DFT results

Calculations on Cs4Au2AsP [Amm2, No. 38] (-2.4% [100] uniaxial strain) with hybrid DFT (HSE06) yield a longest distance from As to its first shell of neighbours of 2.512 Å.
With HSE06+D3, we obtain for arsenic pentachloride (AsCl5) [C2/m, No. 12] (at a pressure of 1 GPa) a longest distance from As to its first shell of neighbours of 2.255 Å and a change in volume of -8.695 %.
With DFT (r2SCAN), we obtain for LaY5As6 [C2/m] (+1% biaxial strain in the (010) plane) a longest distance from As to its first shell of neighbours of 3.034 Å and a strain normal to the (010) plane of -0.591 %.
Calculations on B2SbAs [Cm, No. 8] (+3% [100] uniaxial strain) with hybrid DFT (HSE06) yield a longest distance from As to its first shell of neighbours of 2.208 Å and a mean transverse strain of -0.429 %.
Calculations on anorpiment (As2S3) [P-1] with r2SCAN+D3(BJ) yield a longest distance from As to its first shell of neighbours of 2.280 Å.
With HSE06+D3, we obtain for TeAsI [P21/m, No. 11] ((100)-plane biaxial strain: -1.2%) a longest distance from As to its first shell of neighbours of 3.180 Å and a strain normal to the (100) plane of 1.559 %.
With DFT (r2SCAN), we obtain for CdSnAsSb [Cc, No. 9] (+1% [001] uniaxial strain) a longest distance from As to its first shell of neighbours of 2.668 Å and a mean transverse strain of -0.285 %.
Calculations on arsenic dioxide (AsO2) [Pmna, No. 53] (at a pressure of 1.5 GPa) with r2SCAN+D3(BJ) yield a longest distance from As to its first shell of neighbours of 1.818 Å and a change in volume of -2.211 %.
With DFT (r2SCAN), we obtain for In4GaAsSb4 [Imm2, No. 44] ((001)-plane biaxial strain: +0.8%) a longest distance from As to its first shell of neighbours of 2.699 Å and a strain normal to the (001) plane of -0.846 %.
With DFT (PBEsol), we obtain for HgInAs [C2/m] (-1.2% uniaxial strain along [001]) a longest distance from As to its first shell of neighbours of 3.148 Å and a mean transverse strain of 0.417 %.
With DFT (PBEsol), we obtain for GaAlPAs [Pmm2, No. 25] ((001)-plane biaxial strain: -2%) a longest distance from As to its first shell of neighbours of 2.424 Å and a strain normal to the (001) plane of 1.889 %.
Calculations on InGa6As5Bi2 [Imm2, No. 44] ((001)-plane biaxial strain: +1.5%) with DFT (r2SCAN) yield a longest distance from As to its first shell of neighbours of 2.637 Å and a strain normal to the (001) plane of -1.419 %.
With r2SCAN+D3(BJ), we obtain for Sb2As2Te3 [Pm, No. 6] (at a pressure of 1.5 GPa) a longest distance from As to its first shell of neighbours of 3.197 Å and a change in volume of -3.761 %.
With hybrid DFT (HSE06), we obtain for Fe3As2O8 [P-1] (-2% biaxial strain in the (001) plane) a longest distance from As to its first shell of neighbours of 1.694 Å and a strain normal to the (001) plane of 1.814 %.
With hybrid DFT (HSE06), we obtain for Al5As3Se3 [Pmm2, No. 25] (at a pressure of 1.5 GPa) a longest distance from As to its first shell of neighbours of 2.447 Å and a change in volume of -2.731 %.
Calculations on Ga2AlAs3 [Cmc21] (-0.5% uniaxial strain along [100]) with hybrid DFT (HSE06) yield a longest distance from As to its first shell of neighbours of 2.466 Å and a mean transverse strain of 0.128 %.